Compound; System; Theory; Remark; Result
TiBr4* + AlCl2* -> AlBrCl2* + TiBr3* on γ-TiAl(110) with Al termination; -; RPBE//rev-vdW-DF2; -; activation barrier with respect to the separately adsorbed reactants 0.51 eV
aqueous-phase [In(C6H5O7)(H2O)4]; "capped octahedral, singlet, ligand bound by 1 alcohol O and 2 carboxyl O, protonated at carboxyl O; ligand, in any protonation state: citrate"; ωB97M-V/SMD//B3LYP-D4 with 12 explicit outer waters; -; net intrinsic atomic orbital charge of the outer-sphere water molecules 0.16 e
an isolated pair of neutral K and Ru atoms; lowest electronic state found, relative to the separate atoms; scalar-relativistic PBE0; not checked against measurements; "interaction energy ΔE_int at 2 Å 1.015 eV; interaction energy ΔE_int at 2.2 Å 0.266 eV; interaction energy ΔE_int at 2.4 Å -0.289 eV; interaction energy ΔE_int at 2.6 Å -0.675 eV"
the aqueous equilibrium [AsO2(OH)2]⁻ + C3H4O4 ⇌ [As(C3H2O4)(OH)4]⁻; ligand, in any protonation state: malonate; r2SCAN-D4/SMD//B3LYP-D4 with no outer waters; not checked against measurements, and ωB97M-V/SMD's mean absolute error on binding constants is 8.1 log units; log K at 25 °C -0.6